Calculated properties

| Crystal | System | Functional | Remark | Result |
|---|---|---|---|---|
| the reaction Si3H8* → SiH3SiH2* + SiH3* on Si-terminated NiSi2(111) precovered with 5.2 CH2CHCH2 per nm² | 1.15 nm² cell | RPBE//rev-vdW-DF2 | the surface itself rearranges; the layer has a lower arrangement that the search missed; the search may have missed a lower arrangement of the layer; no saddle, and the path may rise further; the reactant is unbound in this method, so this means little | activation energy along the proposed path, from the adsorbed reactant 3.14 eV |
| reaction MoCp2Cl2* → MoCp2Cl* + Cl* on Mo(110) precovered with 6.8 Cl per nm² | slab area 1.75 × 10⁻¹⁴ cm² per cell | rev-vdW-DF2 | this method missed its lab check on clean surfaces' barriers; an adsorbed state may be short-lived; no saddle, as the path falls straight to the products | activation energy along the proposed path, from the adsorbed reactant 0.24 eV |
| the reaction Ti(CH3NCH2)(N(CH3)2)3* → Ti(N(CH3)2)3* + CH3NCH2* on Si/Ti-terminated Ti5Si3(0001) | - | optB88-vdW//rev-vdW-DF2 | the same calculation in rev-vdW-DF2 missed its lab check; the program warned about an electronic state; no saddle, as the path falls straight to the products | activation energy along the proposed path, from the adsorbed reactant 0.10 eV |
| the reaction Mo(C6H6)2* → Mo(cyclo[CCHCHCHCHCH])(C6H6)* + H* on Si-terminated tetragonal MoSi2(112) | - | RPBE//rev-vdW-DF2 | the barrier may be too low, as DFT didn't follow the whole path; the barrier may be far too high, as the top wasn't joined to the reactant; no saddle, as the path falls straight to the products; the reactant is unbound in this method, so this means little | activation energy along the proposed path, from the adsorbed reactant 0.61 eV |
| reaction Ti(N(CH3)2)3(Cp)* → Ti(cyclo[CCHCHCHCH])(N(CH3)2)3* + H* on Si-terminated C54-TiSi2(111) precovered with 3.3 N(CH3)2 per nm² | slab area 1.82 × 10⁻¹⁴ cm² per cell | RPBE//rev-vdW-DF2 | the barrier may be far too high, as the top wasn't joined to the reactant; no saddle, as the path falls straight to the products; the reactant is unbound in this method, so this means little | activation energy along the proposed path, from the adsorbed reactant 2.49 eV |
| *AlH2(CH3) → *AlH2 + *CH3 on the Al-terminated (100) facet of NiAl | - | r2SCAN+rVV10//rev-vdW-DF2 | the same calculation in rev-vdW-DF2 missed its lab check; no saddle was found on the path | activation energy along the proposed path, from the adsorbed reactant 0.65 eV; barrier along the proposed path, relative to the gas-phase reactant -2.41 eV |
| conversion of Ru(cyclo[CCHCHCHCH])* to Ru* and cyclo[CCHCHCHCH]* on RuAl(110) with both Al and Ru in the terminating layer | - | optB88-vdW//rev-vdW-DF2 | the same calculation in rev-vdW-DF2 missed its lab check; an adsorbate's ring lies on the surface, and has nearly left its metal; no saddle, and the path may rise further | activation energy along the proposed path, from the adsorbed reactant 1.63 eV |
| dissociation of adsorbed IrCl(CO)3 into Ir(CO)3* and Cl* on the Al/Ir-terminated (110) surface of IrAl at a Cl precoverage of 5.9 nm⁻² | slab area 1.02 × 10⁻¹⁴ cm² per cell | rev-vdW-DF2 | this method missed its lab check on clean surfaces' barriers; the layer rearranges into a higher form than its reference, and a lower one may exist; an adsorbed state may be short-lived; the barrier may be far too high, as the top wasn't joined to the reactant; no saddle, as the path falls straight to the products | activation energy along the proposed path, from the adsorbed reactant 0.58 eV |
| decomposition step of surface-bound cyclic C(CH3)(NCH3)N(CH3)SiH to cyclic C(CH3)(NCH3)N(CH3)Si plus adsorbed H on Ni(111) | - | rev-vdW-DF2 | this method missed its lab check; no saddle was found on the path | activation energy along the proposed path, from the adsorbed reactant 0.00 eV |
| surface reaction Mo((CH3)3CN)(N(CH3)2)2(ad) → Mo(N(CH3)2)2(ad) + (CH3)3CN(ad) on the Mo5Si3(110) surface terminated by Si | - | r2SCAN+rVV10//rev-vdW-DF2 | the same calculation in rev-vdW-DF2 missed its lab check; no saddle was found on the path | activation energy along the proposed path, from the adsorbed reactant 0.46 eV |
| reaction Si2H6* → SiH3SiH2* + H* on Si-terminated NbSi2(10-12) precovered with 7.8 CH3O per nm² | slab area 1.53 × 10⁻¹⁴ cm² per cell | r2SCAN+rVV10//rev-vdW-DF2 | the same calculation in rev-vdW-DF2 missed its lab check on clean surfaces' barriers; the surface itself rearranges; an adsorbed state may be short-lived; it may split as it lands; the barrier may be far too high, as the top wasn't joined to the reactant; no saddle, as the path falls straight to the products | activation energy along the proposed path, from the adsorbed reactant 1.13 eV |
| the reaction Rh(CH2CHCH2)(CO)2* → Rh(CH2CHCH2)(CO)* + CO* on Si-terminated MnP-type RhSi(011) (axes b < a < c) precovered with 12.6 H per nm² | 1.58 nm² cell | RPBE//rev-vdW-DF2 | the layer rearranges into a higher form than its reference, and a lower one may exist; the surface itself rearranges; no saddle was found on the path; the reactant is unbound in this method, so this means little | activation energy along the proposed path, from the adsorbed reactant 1.07 eV |